compound & system & theory & remark & relative enthalpy ΔH at 298 K (isolated reactants taken as zero) [kJ/mol] \\
\hline
product-side complex along the gas-phase abstraction path from YCl$_3$ + SiCl$_3$ to YCl$_2$ + SiCl$_4$ & calculated as a doublet & PW6B95-D3(BJ)//ωB97X-D3(BJ) & not checked against measurements & -73.5 \\